surface reaction Mo(NH)F(ads) + H(ads) → Mo(NH)(ads) + HF(ads) on Mo/N-terminated β-Mo₂N(001) by harmonic transition-state theory on rev-vdW-DF2 (remark: this method missed its lab check on barriers; the program warned about an electronic state) -> base-10 logarithm of the per-site reverse rate constant in s⁻¹ at 300 °C and unit coverages 11.0
the reaction Ni(Me-amd)2* → Ni(Me-amd)* + Me-amd* on Ni(111), Me-amd: N,N'-dimethylacetamidinate by harmonic transition-state theory on RPBE//rev-vdW-DF2 (remark: the barrier may be too low, as DFT didn't follow the whole path) -> base-10 logarithm of the per-site reverse rate constant in s⁻¹ at 300 °C and unit coverages 4.0, log10 of the reaction probability per incident gas molecule at 300 °C -14.4
surface reaction SiH₂F₂_ads → SiHF₂_ads + H_ads on single-crystal Ir(100) by harmonic transition-state theory on optB88-vdW//rev-vdW-DF2 (remark: the same calculation in rev-vdW-DF2 missed its lab check on barriers; it probably has a faster way to split; no saddle, as the path falls straight to the products; a reactant or product has no intact minimum) -> base-10 logarithm of the per-site reverse rate constant in s⁻¹ at 300 °C and unit coverages -1.4
reaction RhCp(CO)2* + O* → RhCp(CO)* + CO2* on Rh(111) by harmonic transition-state theory on RPBE//rev-vdW-DF2 (remark: an adsorbate's ring lies on the surface, and has nearly left its metal; a lower path, on which other bonds change too, may exist) -> base-10 logarithm of the per-site reverse rate constant in s⁻¹ at 300 °C and unit coverages 1.5
the reaction cyclo[CH(SiCl2)CHCHCHCH]* → cyclo[CH(SiCl)CHCHCHCH]* + Cl* on Sc/Si-terminated ScSi(010) (axes c < a < b) by harmonic transition-state theory on rev-vdW-DF2 (remark: this method missed its lab check on barriers; the saddle is mainly another motion than the bond's breaking; further bonds break past the saddle) -> base-10 logarithm of the per-site reverse rate constant in s⁻¹ at 300 °C and unit coverages 5.6
RuH₂* + H* -> RuH* + H₂* on Al/Ru-terminated RuAl (110) by harmonic transition-state theory on r2SCAN+rVV10//rev-vdW-DF2 (remark: the same calculation in rev-vdW-DF2 missed its lab check on barriers; probably too high; only an estimate, as no saddle converged; the slab's lower magnetic state isn't used) -> base-10 logarithm of the per-site reverse rate constant in s⁻¹ at 300 °C and unit coverages 3.0
CuCl(ads) → Cu(ads) + Cl(ads) on Al-terminated θ-CuAl₂(001) with 6.2 co-adsorbed C₂H₅ per nm² present beforehand, 1.46 nm² cell by harmonic transition-state theory on optB88-vdW//rev-vdW-DF2 (remark: the same calculation in rev-vdW-DF2 missed its lab check on clean surfaces' barriers; the surface itself rearranges; the layer rearranges into a lower form than its reference; an adsorbed atom has sunk below the surface; the layer has a lower arrangement that the search missed) -> base-10 logarithm of the per-site reverse rate constant in s⁻¹ at 300 °C and unit coverages 1.3
the reaction SiH4* + Cl* → SiH3* + HCl* on Ru/Si-terminated CsCl-type RuSi(110) precovered with 7.2 Cl per nm², 0.97 nm² cell by harmonic transition-state theory on r2SCAN+rVV10//rev-vdW-DF2 (remark: the same calculation in rev-vdW-DF2 missed its lab check on clean surfaces' barriers; an adsorbed state may be short-lived; the surface itself rearranges; the layer rearranges into a higher form than its reference, and a lower one may exist) -> base-10 logarithm of the per-site reverse rate constant in s⁻¹ at 300 °C and unit coverages 5.9
CH₃CH₂OH* decomposition to CH₃CHOH* and H* on the (0001) face of ruthenium carrying 2.5 acetylacetonate groups per square nanometer, 1.59 nm² cell, acac: acetylacetonate by harmonic transition-state theory on RPBE//rev-vdW-DF2 -> base-10 logarithm of the per-site reverse rate constant in s⁻¹ at 300 °C and unit coverages 6.0
N₂O* decomposition to N₂* and O* on the (110) face of molybdenum carrying 2.3 acetylacetonate groups per square nanometer, 1.75 nm² cell, acac: acetylacetonate by harmonic transition-state theory on optB88-vdW//rev-vdW-DF2 (remark: the same calculation in rev-vdW-DF2 missed its lab check on clean surfaces' barriers; the layer rearranges into a higher form than its reference, and a lower one may exist; the layer has a lower arrangement that the search missed) -> base-10 logarithm of the per-site reverse rate constant in s⁻¹ at 300 °C and unit coverages -10.9
SiH₂Cl₂* → SiH₂Cl* + Cl* on Si-terminated C54-TiSi₂(111) with preadsorbed CH₃ at 10.3 nm⁻², 1.36 nm² cell by harmonic transition-state theory on r2SCAN+rVV10//rev-vdW-DF2 (remark: the same calculation in rev-vdW-DF2 missed its lab check on clean surfaces' barriers; the surface itself rearranges; the layer rearranges into a higher form than its reference, and a lower one may exist; an adsorbed state may be short-lived; the layer has a lower arrangement that the search missed; the layer rearranges into a lower form than its reference; may include a further rebuilding of the surface; the barrier may be too low, as DFT didn't follow the whole path; may be too fast, as any rise to the separated fragments isn't counted) -> base-10 logarithm of the per-site reverse rate constant in s⁻¹ at 300 °C and unit coverages 1.8
the reaction Si3H8* → SiH3SiH2* + SiH3* on Ni/Si-terminated NiSi(111) precovered with 8.6 CO per nm², 1.16 nm² cell by harmonic transition-state theory on RPBE//rev-vdW-DF2 (remark: the surface itself rearranges; the layer rearranges into a higher form than its reference, and a lower one may exist; the barrier may be too high, as the path starts above the reactants' lowest state) -> base-10 logarithm of the per-site reverse rate constant in s⁻¹ at 300 °C and unit coverages -16.6
WSi₂(112) surface reaction WOF* → WF* + O* (tetragonal structure, Si-terminated slab, 9.6 at./nm² of preadsorbed O), 1.24 nm² cell by harmonic transition-state theory on optB88-vdW//rev-vdW-DF2 (remark: the same calculation in rev-vdW-DF2 missed its lab check on clean surfaces' barriers; the surface itself rearranges; the layer rearranges into a lower form than its reference; an adsorbed state may be short-lived; the layer has a lower arrangement that the search missed; the barrier may be too high, as the path starts above the reactants' lowest state; the saddle has no imaginary mode on a rigid slab; the layer rearranges into a higher form than its reference, and a lower one may exist; the search may have missed a lower arrangement of the layer; may include a further rebuilding of the surface; the barrier may be too low, as DFT didn't follow the whole path) -> base-10 logarithm of the per-site reverse rate constant in s⁻¹ at 300 °C and unit coverages -6.1
reaction Ni(tmeda)(CH3)Cl* → Ni(tmeda)Cl* + CH3* on Al-terminated NiAl(100), tmeda: tetramethylethylenediamine by harmonic transition-state theory on rev-vdW-DF2 (remark: this method missed its lab check on barriers; the saddle has no imaginary mode on a rigid slab) -> base-10 logarithm of the per-site reverse rate constant in s⁻¹ at 300 °C and unit coverages -0.9
reaction Al(C2H5)(Cp)* → Al(Cp)* + C2H5* on Al/Ir-terminated IrAl(110) by harmonic transition-state theory on rev-vdW-DF2 (remark: this method missed its lab check on barriers; the barrier may be far too high, as the top wasn't joined to the reactant; no saddle, as the path falls straight to the products) -> base-10 logarithm of the per-site reverse rate constant in s⁻¹ at 300 °C and unit coverages 4.4
decomposition of CoH(PF₃)₄* to Co(PF₃)₄* + H* over Co/Si-terminated CoSi(100) in the presence of preadsorbed atomic phosphorus (5.1 atoms/nm²), 1.56 nm² cell by harmonic transition-state theory on RPBE//rev-vdW-DF2 (remark: the surface itself rearranges) -> base-10 logarithm of the per-site reverse rate constant in s⁻¹ at 300 °C and unit coverages 8.1